Simulation summary

When ordered Mg₀.₅Zn₀.₅Fe₂O₄ in R3m is calculated with r²SCAN+U, the E_form is -1.9 eV per atom. We ran r²SCAN+rVV10 on MoMg₂Se₃ in P4/nmm (remark: the magnetic order is undecided) and found that its maximum atomic magnetic moment μ_max is 0.17 μ_B, its saturation magnetic polarisation J_s is 0.02 T, its magnitude of the spin polarization at the Fermi level is 9 % and its energy of the lowest non-ferromagnetic order relative to the ferromagnetic state is 0.0 meV per magnetic atom. We ran r2SCAN on AuPtDy(112̄1) surface in P6̄2m (same facet, different termination) and found that its γ_surf is 1.2 J m⁻². We ran a learned potential, on a structure that the potential relaxed and DFT didn't on Rh₃V₄ in R3̄ and found that its MLIP-relaxed volume (no DFT relaxation) is 13.51 Å³/atom, its MLIP formation energy (MLIP-relaxed structure, no DFT relaxation) is -0.293 eV per atom and its machine-learned force field energy above the hull of competing phases (MLFF-optimised geometry, not optimised by DFT) is 119 meV per atom. When NiTiP(2 1 0) surface in Pnma (ISPIN = 1) is calculated with r2SCAN, the γ_surf is 1.6 J m⁻². When HfPtTeSe₆ in P3m1 is calculated with r2SCAN, the E_form is -0.7 eV per atom. We ran r2SCAN on AlInSr₂O₅ in Pnma and found that its net magnetic moment μ is 0.0 μ_B/atom. When Fe₃MnB₈ in Pm is calculated with r2SCAN, the rigidity modulus is 236 GPa and the modulus of elasticity is 569 GPa.